Crystal & System & Method & Remark & Nearest-neighbour Al_ads–Ta_surf distance [Å] & Nearest-neighbour distance from adsorbate Al to surface Al [Å] & Nearest-neighbour I_ads–Al_surf distance [Å] & d$_{max}$(Al-I) within the adsorbate [Å] \\
\hline
AlI$_{3}$ adsorbed on Al-terminated Al$_{3}$Ta(110) precovered with 5.7 I per nm² & 1.4 nm² cell & rev-vdW-DF2 & the layer rearranges into a higher form than its reference, and a lower one may exist; an adsorbed state may be short-lived & 2.97 & 3.01 & 2.70 & 2.76 \\